Calculated properties

Au2TiTe3 (space group C2/m) by r²SCAN+rVV10 => Au–Te nearest-neighbor distance 2.64 Å, Ti–Te nearest-neighbor distance 2.78 Å